When the tantalum self-interstitial in MgTa₂O₆ [Pbcn, #60] (in the growth regime where the defect forms most readily) is calculated with r2SCAN with HSE06 band edges (remark: further charges may be stable), the formation energy at the VBM for charge state -1 is 9.99 eV, the formation energy at the VBM for charge state -2 is 15.16 eV and the formation energy at the VBM for charge state -3 is 20.29 eV.